DFT results

| Crystal | Case | Functional | d<sub>min</sub>(Ta–Al), adsorbate Ta to surface Al [Å] | d<sub>min</sub>(O–Al), adsorbate O to surface Al [Å] | Longest Ta-O bond length in the adsorbate [Å] | Longest C-O bond length in the adsorbate [Å] |
|---|---|---|---|---|---|---|
| Ta(CH<sub>3</sub>O)<sub>5</sub> on Al-terminated Al<sub>3</sub>Ta(110) with 17.2 preadsorbed Al atoms per nm² | 1.86 nm² cell | rev-vdW-DF2 | 2.89 | 1.89 | 2.08 | 1.44 |